GGA-PBE predicts that ordered Bi4Te1.5Se1.5 [C2/m] has an average distance d_avg from Bi to the 3 nearest atoms of 3.039 Å.